Calculated properties

According to r²SCAN+rVV10, orthorhombic IrAsS (#61) has a V/N of 16 Å³/atom.